Ca2P (I4/mmm, #139) | r2SCAN+rVV10 | optical reflectivity R at 450 nm: 30 % | optical reflectivity R at 550 nm: 24 % | optical reflectivity R at 633 nm: 26 % | optical reflectivity R at 650 nm: 27 %
Cs2GaVBr6 (Fm-3m, #225) | HSE06 | largest magnitude of the magnetisation integrated over one V-centred atomic sphere: 1.88 μ_B
ZrNi2B2 (I4/mmm, #139) | r2SCAN | unscreened intraband plasma energy: 4.87 eV | lowest of the three principal unscreened plasma energies: 3.87 eV | lowest plasmon energy ħω_pl: 10.24 eV | −ε1/ε2 at 633 nm: 0.35 | fraction of incident sunlight absorbed by an opaque specimen: 37 % | T_lum (film thickness 10 nm): 31 %
CsNaUCl6 (P-31c, #163) | r2SCAN+U shifted to the HSE06 gap | lowest photon energy with direct absorption coefficient α_dir ≥ 1 μm⁻¹: 4.87 eV | computed energy difference ΔE (absorption onset minus band gap): 1.53 eV | lowest photon energy with direct absorption coefficient α_dir ≥ 10 μm⁻¹: 4.92 eV | linear absorption coefficient (direct transitions, 589 nm): 0.00 per μm | theoretical maximum power conversion efficiency of a 0.5 μm thick solar cell from direct absorption: 0.3 %
VBrF (C2/m, #12) | r2SCAN+U+rVV10 | average Bader charge of V: 1.48 e | average Bader charge of Br: -0.66 e | average Bader charge of F: -0.82 e
Ca3AlN3 (P63/m) | r2SCAN | mh* (ab plane): 3.2 m_e | effective mass of holes in the c direction: 1.3 m_e
NaTlSr2I6 (R3) | r2SCAN+rVV10 | average Bader charge of Na: 0.87 e | average Bader charge of Tl: 0.59 e | average Bader charge of Sr: 1.56 e | average Bader charge of I: -0.76 e
TaMoSi (P-62m, #189) | r2SCAN | mean atoms-in-molecules (AIM) basin volume for Ta: 14.3 Å³ | mean atoms-in-molecules (AIM) basin volume for Mo: 16.0 Å³ | mean atoms-in-molecules (AIM) basin volume for Si: 15.4 Å³